Simulation summary

ordered zincblende Si0.5Ge0.5, Pt diffusing interstitially, q = 0 by RPA+ on r2SCAN's orbitals -> 3D migration barrier 0.53 eV
Sc6WO12 [R-3], Sc vacancy (V_Sc) diffusion, ion charge: 3, path: the easiest by r2SCAN on a learned potential's paths -> E_mig 2.28 eV